Computed values

We ran r²SCAN+rVV10 on an Ag atom occupying a Zn lattice site in cubic zinc telluride and found that its nearest-neighbor Ag-Te distance (charge state 0) is 2.70 Å, its distance of the Ag atom from the lattice site, charge 0 is 0.02 Å, its nearest-neighbor Ag-Te distance (charge state -1) is 2.70 Å and its distance of the Ag atom from the lattice site, charge -1 is 0.03 Å.